Simulation summary

Ga3PtRh2 (#164) was studied in DFT-r2SCAN, where its net μ_spin (SOC) equals 0.53 μB per formula unit.